First-principles data

Q: What does GGA-PBEsol give for Zn on the Al site (site 2 of 2) in D022 Al$_{3}$Nb (1 out of 27) (remark: doubtful)?
A: The mean density of states in a window of roughly ±0.4 eV centred on E$_{F}$ is 0.195 states/eV per atom.

Task: estimate the GGA-PBEsol result for Zr_Ti (next to 4 Mo, 6 Si and 2 Ti) in Ti2WMoSi4 (space group Pmm2, No. 25) (on 1 of 8 sublattice sites).
Answer: mean density of states in a window of roughly ±0.4 eV centred on E$_{F}$ 0.455 states/eV per atom

Task: estimate the DFT-LDA result for cubic ReO$_{3}$ (remark: doubtful).
Answer: mean density of states in a window of roughly ±0.4 eV centred on E$_{F}$ 0.248 states/eV per atom

Task: estimate the rSCAN result for L10 PdPt (space group P4/mmm) (remark: doubtful).
Answer: mean density of states in a window of roughly ±0.4 eV centred on E$_{F}$ 1.507 states/eV per atom

Q: What does GGA-PBE give for the (010) surface of MnP-type PtGe (3.7 Å thick layer)?
A: The mean density of states in a window of roughly ±0.4 eV centred on E$_{F}$ is 0.332 states/eV per atom.

Q: What does GFN1-xTB (tight binding) give for TiMoSe4 (space group P-6m2) (remark: doubtful: it relaxed to a cell whose proportions differ from the given one's by over 8%)?
A: The mean density of states in a window of roughly ±0.4 eV centred on E$_{F}$ is 0.572 states/eV per atom.

Task: estimate the GGA-PBEsol result for SnGe$_{6}$Si (space group P3m1, trigonal).
Answer: mean density of states in a window of roughly ±0.4 eV centred on E$_{F}$ 0.091 states/eV per atom

Task: estimate the PW91 result for C substituting for N (next to 6 In) in YIn3N4 (space group Pm-3m) (12.5% C).
Answer: mean density of states in a window of roughly ±0.4 eV centred on E$_{F}$ 0.275 states/eV per atom

Task: estimate the GGA-PBE result for Pb on the Ga site in Ga$_{2}$Pt (space group I4/mmm, tetragonal) (1-in-16 doping, with -0.8% equibiaxial strain parallel to (001)).
Answer: mean density of states in a window of roughly ±0.4 eV centred on E$_{F}$ 0.401 states/eV per atom

Task: estimate the WC result for AgTe$_{3}$ (space group Im$\bar{3}$m, cubic) (remark: doubtful).
Answer: mean density of states in a window of roughly ±0.4 eV centred on E$_{F}$ 0.452 states/eV per atom

Task: estimate the r²SCAN result for a neutral vacancy on the N sublattice in NbTaN$_{2}$ (space group P$\bar{6}$m2, hexagonal) (calculated in a cell of 36 atoms).
Answer: mean density of states in a window of roughly ±0.4 eV centred on E$_{F}$ 0.157 states/eV per atom

Q: What does MS2 give for YNi2B2C (space group I4/mmm)?
A: The mean density of states in a window of roughly ±0.4 eV centred on E$_{F}$ is 0.413 states/eV per atom.